| compound | space group | theory | remark | result |
|---|---|---|---|---|
| MgMn₄Ta₄Nb₄O₂₄ | P1 | r2SCAN+U | - | spacing between the uppermost valence band and the next one of like spin 0.10 eV |
| Sr₂PdGe₂ | C2/m | r²SCAN | - | Bader partial charge averaged over Sr sites 1.37 e; Bader partial charge averaged over Pd sites -0.92 e; Bader partial charge averaged over Ge sites -0.91 e |
| TlGaSb₂O₈ | Cmmm | r²SCAN | - | electric field gradient Vzz at Sb 10.8 ×10²¹ V/m²; Sb quadrupolar asymmetry parameter ηQ 0.65; absolute value of the nuclear quadrupole coupling constant of antimony 142 MHz; maximum antimony nuclear quadrupole resonance (NQR) frequency 39.8 MHz |
| Ba₂Ag₃Sn | Fmmm | r²SCAN | - | Sn 5p electron count per atom (filled states) 3.8; occupied Sn 5p band center relative to the Fermi level -1.40 eV |
| ZrRhAl | Pnma | r²SCAN | - | mean Bader basin volume V_Bader of Zr 14.4 Å³; mean Bader basin volume V_Bader of Rh 28.3 Å³; mean Bader basin volume V_Bader of Al 8.8 Å³ |
| HfZrBi | Pnma | r²SCAN | - | formation energy -0.30 eV per atom |
| NbCoRu2 | P4/mmm | HSE | - | theoretical band-gap energy 0.00 eV |
| RhCu₂Al₃ | P3̄m1 | r²SCAN | metallic, and in good metals electrons carry most of the heat | κe (Wiedemann–Franz, 300 K) 93 W/m·K; bulk modulus divided by modulus of rigidity 2.21; longitudinal wave velocity 6.26 km/s; shear-wave speed cs 3.32 km/s; average acoustic velocity 3.71 km/s; Debye temperature 470 K; κL,min 1.3 W/m·K |